Calculated properties

α-Al2O3 [R-3c, rhombohedral], Ca_Al defect, charge +2, spin 3/2, about C3 symmetry, nucleus: Al with 6 O at 1.85 to 1.97 Å, 1.88 Å from the atom with the most spin, mean of 3 alike by HSE06 (remark: the ground state is unsure; the isotropic part lacks core polarization) → ²⁷Al principal hyperfine constant A_ii (smallest in magnitude) -3.24 MHz, principal ²⁷Al hyperfine coupling of second-largest magnitude -3.90 MHz, aluminum-27 A-tensor principal value with the largest magnitude -4.17 MHz
wurtzite AlN, Hf_Al–Ca_Al center, charge -1, spin 1/2, about C1 symmetry, nucleus: Al with 4 N at 1.81 to 1.90 Å, 3.29 Å from the atom with the most spin by HSE06 (remark: the isotropic part lacks core polarization) → ²⁷Al principal hyperfine constant A_ii (smallest in magnitude) 32.6 MHz, principal ²⁷Al hyperfine coupling of second-largest magnitude 32.9 MHz, aluminum-27 A-tensor principal value with the largest magnitude 37.7 MHz